First-principles data

4H-silicon carbide, vacancy–vacancy defect pair (V(C)–V(Si)), hexagonal (h) Si site and quasicubic (k) C site, spin moment 2 μB (q = 0) and 1 μB (q = -1), metastable at q = -1 by hybrid DFT (HSE06) (remark: the spin is unsure; such values missed their lab check) → emission width at 0 K (electron capture at charge 0) 0.36 eV, emission width at 0 K (hole capture at charge -1) 0.36 eV
β-silicon nitride, Ge incorporated on the N sublattice, N site type: 3 × Si at mean 1.74 Å, spin polarization 0 μB at q = +3 and 1 μB at q = +2, metastable minimum used for q = +2 by DD-r2SCAN (remark: it has rearranged away from the named sites; one charge is never the lowest (negative U); such values missed their lab check) → emission width at 0 K (electron capture at charge +3) 0.52 eV
diamond-cubic germanium (space group Fd-3m), substitutional Cu atom, total magnetic moment 2 μB for q = -1 and 1 μB for q = -2 by DFT (r2SCAN) (remark: the spin is unsure; depends on the cell's size; such values missed their lab check) → emission width at 0 K (hole capture at charge -2) 0.04 eV
α-quartz silica, Sn–vacancy defect pair (Sn(Si)–V(O)), total magnetic moment 1 μB for q = -1 and 0 μB for q = -2 by DFT (r2SCAN) (remark: the same atoms are lower as another defect; such values missed their lab check) → emission width at 0 K (hole capture at charge -2) 0.58 eV
polar orthorhombic hafnia (space group Pca21), O vacancy, oxygen site having 4 hafnium neighbours, mean distance 2.18 Å, excess of spin-up over spin-down worth 0 μB at charge 0 and 1 μB at charge -1 by DD-r2SCAN (remark: such values missed their lab check) → emission width at 0 K (hole capture at charge -1) 0.48 eV
monoclinic ZrO2 (space group P21/c), Ru on Zr's site, net spin 2 μB at charge 0 and 1 μB at charge -1 by DFT (r2SCAN) (remark: the host also self-traps holes; such values missed their lab check) → emission width at 0 K (hole capture at charge -1) 0.50 eV
silicon-I, N–vacancy defect pair (N(Si)–V(Si)), total magnetic moment 1 μB for q = 0 and 0 μB for q = -1 by hybrid DFT (HSE06) (remark: the spin is unsure; such values missed their lab check) → emission width at 0 K (hole capture at charge -1) 0.08 eV
β-Ga2O3 (space group C2/m), Mn on Ga's site, on the Ga site with 6 O neighbours at a mean 2.00 Å, net spin 3 μB at charge +1 and 4 μB at charge 0 by HISS (remark: such values missed their lab check) → emission width at 0 K (electron capture at charge +1) 0.65 eV